{"compound": "ruthenium metal", "system": "substitutional beryllium (Be_Ru), 1 in 36", "method": "PET-OMAD-S (machine-learned potential)", "ΔE_sub [eV]": 0.3}
{"compound": "Ga4 N3 P1", "space_group": "Pm, no. 6", "system": "oxygen incorporated on the nitrogen sublattice (O_N) (site 3 of 3), 1 in 12", "method": "r2SCAN meta-GGA", "ΔE_sub [eV]": -1.2}